a shorted capacitor of wurtzite Zn0.67Mg0.33O (0001) between Al-ended CoAl(001) electrodes, 8 cation planes thick, ordered alloy with zigzag chains of the rarer cation, CsCl-type CoAl strained to fit the film, single domain, at the interface that the polarization points away from by r²SCAN+rVV10 (remark: not checked against measurements; an interface reacted) => areal density of contacts from the film's O to the electrode's Al 11.0 per nm², shortest length of contacts from the film's O to the electrode's Al 1.79 Å, mean length of contacts from the film's O to the electrode's Al 1.81 Å, areal density of contacts from the film's Zn to the electrode's Al 1.2 per nm², shortest length of contacts from the film's Zn to the electrode's Al 2.56 Å, mean length of contacts from the film's Zn to the electrode's Al 2.56 Å